DFT results

Compound; System; Method; Remark; Scatter (1σ) of the core-level O 1s binding-energy shift (over 35 sites) [eV]
amorphous In2O3; "hydroxyl's O at interstitial H (charge -1; with two electrons trapped on metals)"; HSE06 ΔSCF on r2SCAN geometries; "a learned potential made the glass; most sites may ionize in a larger cell; some sites aren't minima in HSE06; most sites include a lasting rearrangement of the glass; most sites are probably less stable than at charge +1"; 0.39